First-principles data

Calculations on a C atom (in a molecule with no bond to the surface; bonded to 3 H and C) of intact adsorbed Pt(MeCp)Me3 on hydroxylated α-Al2O3(0001) (15.3 bridging OH/nm²) (surface coverage 0.73 nm⁻²) with r²SCAN on r²SCAN+rVV10 geometries yield a ground-state Bader charge of C of 0.05 e, a q_Bader(C) with the core hole (hole charge included) of -1.13 e and an adsorbate's uptake of Bader electrons in response to core ionisation (overstates the charge transfer) of 0.05.

With r²SCAN on r²SCAN+rVV10 geometries, we obtain for a C atom (bonded to 4 F) of intact adsorbed CF4 on β-Si3N4 (0001) surface without adsorbates (surface coverage 0.67 nm⁻²) (remark: the surface is metastable, as it has a lower form; at best metastable, as a reacted form is lower) a ground-state Bader charge of C of 2.61 e.

Calculations on a C atom (in C6H18ClGaSbSi2; bonded to 3 H and Si; one of 6 alike) of the adsorbed product of the step O-GaCl2* + Sb(SiMe3)3 → O-GaCl(Sb(SiMe3)2)* + SiMe3Cl (earlier: GaCl3 monomer binds at O-H and loses Cl as HCl) on low-cristobalite SiO2 (101) facet terminated by single silanols at 4.9/nm² (surface coverage 0.61 nm⁻²) with r²SCAN on r²SCAN+rVV10 geometries (remark: the product may have lower forms) yield a ground-state Bader charge of C of -0.62 e and a spread of the C 1s initial-state shifts across like atoms (highest minus lowest) of 0.37 eV.

Calculations on a C atom (bonded to 3 H and N; one of 2 alike) of intact adsorbed SiMe3(NMe2) on bare In0.5Ga0.5As(110) (coverage 0.69 per nm²) with r²SCAN on r²SCAN+rVV10 geometries (remark: the alloy is an ordered stand-in) yield a ground-state Bader charge of C of 0.29 e, a q_Bader(C) with the core hole (hole charge included) of -0.80 e, an adsorbate's uptake of Bader electrons in response to core ionisation (overstates the charge transfer) of 0.17 and a spread of the C 1s initial-state shifts across like atoms (highest minus lowest) of 0.05 eV.